compound; symmetry; case; functional; energy distance of the dopant acceptor level from the valence or conduction band edge, whichever is closer [eV]
ZnAlON; Pmc2_1; Be_Al defect; derived from HSE06, and from the study of a defect (r2SCAN, against HSE06's band edges, with one trapped carrier's self-interaction removed); 0.85
Sc2Sn3Br12; Ia-3d; In_Sn defect; derived from HSE06, and from the study of a defect (r2SCAN+rVV10, against HSE06's band edges); 1.58
MgBeSi2As4; I-4; B_Si defect; derived from HSE06 and from a hydrogen-like model (on r2SCAN's band mass); 0.07
Cs8Zn11GeS16; P1; Li_Zn defect; derived from HSE06, and from the study of a defect (r2SCAN, against HSE06's band edges, with one trapped carrier's self-interaction removed); 1.24
CuMgAsO4; Cmcm; Li_Mg defect; derived from HSE06, and from the study of a defect (r2SCAN, against HSE06's band edges, with one trapped carrier's self-interaction removed); 0.78
Ge(SO3)(SeO3); P213; As on Se's site; derived from HSE06, and from the study of a defect (r2SCAN+rVV10, against HSE06's band edges, with one trapped carrier's self-interaction removed); 2.34
Cu2Zn2Ge3I12; P-1; Ga on Ge's site; derived from HSE06, and from the study of a defect (r2SCAN+rVV10, against HSE06's band edges); 1.03
CdAsSe2Br; C2/m; Ge_As defect; derived from HSE06, and from the study of a defect (r2SCAN+rVV10, against HSE06's band edges); 0.40